Simulation summary

LDA run on tetragonal TiSiO₄ (titanium orthosilicate) (P4̄2₁m, No. 113) finished: hole eff. mass (directional harmonic avg.) = 1.895 m0
r2SCAN+rVV10 run on ScSbSe2Te (R3m) finished: hole eff. mass (directional harmonic avg.) = 0.174 m0